We ran DFT (r2SCAN) on Hg₂K (Imma, #74) and found that its principal component of the electric field gradient at the mercury site is 7.68 ×10²¹ V/m² and its EFG asymmetry (Hg) is 0.10. We ran r2SCAN+rVV10 on PdPtTe₃ (R3̄m, #166) and found that its principal component of the electric field gradient at the palladium site is 0.28 ×10²¹ V/m², its magnitude of e²qQ/h at the Pd site is 4.54 MHz, its highest Pd NQR frequency is 1.36 MHz, its principal component of the electric field gradient at the platinum site is 7.37 ×10²¹ V/m² and its EFG asymmetry (Pt) is 0.00. When IrMg₆Pt₂ (P3̄m1, #164) is calculated with DFT (r2SCAN), the principal component of the electric field gradient at the iridium site is 3.38 ×10²¹ V/m², the EFG asymmetry (Ir) is 0.00, the magnitude of e²qQ/h at the Ir site is 66.8 MHz, the highest Ir NQR frequency is 33.4 MHz, the principal component of the electric field gradient at the platinum site is -3.54 ×10²¹ V/m² and the EFG asymmetry (Pt) is 0.00. We ran DFT (r2SCAN) on F₆HgMg₂ (P3̄1m, #162) and found that its principal component of the electric field gradient at the mercury site is -0.75 ×10²¹ V/m² and its EFG asymmetry (Hg) is 0.00. When LaIr2In7 (I4/mmm) is calculated with DFT (r2SCAN), the principal component of the electric field gradient at the iridium site is -4.18 ×10²¹ V/m² and the EFG asymmetry (Ir) is 0.00. When Ni₃Pt (Pmm2, #25) is calculated with DFT (r2SCAN), the principal component of the electric field gradient at the platinum site is -8.88 ×10²¹ V/m² and the EFG asymmetry (Pt) is 0.16. When GdGe₂Ir (Immm, #71) is calculated with DFT (r2SCAN), the principal component of the electric field gradient at the iridium site is -16.1 ×10²¹ V/m², the EFG asymmetry (Ir) is 0.84, the magnitude of e²qQ/h at the Ir site is 317 MHz and the highest Ir NQR frequency is 176 MHz. When AgAuIn₂O₄ (P6̄m2, #187) is calculated with DFT (r2SCAN), the principal component of the electric field gradient at the gold site is -27.9 ×10²¹ V/m², the EFG asymmetry (Au) is 0.00, the magnitude of e²qQ/h at the Au site is 369 MHz and the highest Au NQR frequency is 184 MHz. We ran DFT (r2SCAN) on IrPt₃Rh₄ (C2/m, #12) and found that its principal component of the electric field gradient at the iridium site is -1.28 ×10²¹ V/m², its EFG asymmetry (Ir) is 0.86, its magnitude of e²qQ/h at the Ir site is 25.2 MHz and its highest Ir NQR frequency is 14.1 MHz. When CuPt₂Si₂Y (P3̄m1, #164) is calculated with DFT (r2SCAN), the principal component of the electric field gradient at the platinum site is 11.7 ×10²¹ V/m² and the EFG asymmetry (Pt) is 0.00. We ran DFT (r2SCAN) on Al₂Co₂FeHf₂Ir (P4̄m2, #115) and found that its principal component of the electric field gradient at the iridium site is 4.66 ×10²¹ V/m², its EFG asymmetry (Ir) is 0.64, its magnitude of e²qQ/h at the Ir site is 91.9 MHz and its highest Ir NQR frequency is 49.0 MHz. We ran r2SCAN+rVV10 on Rb2AuInI6 (P1) and found that its principal component of the electric field gradient at the gold site is -41.3 ×10²¹ V/m², its EFG asymmetry (Au) is 0.04, its magnitude of e²qQ/h at the Au site is 547 MHz and its highest Au NQR frequency is 273 MHz.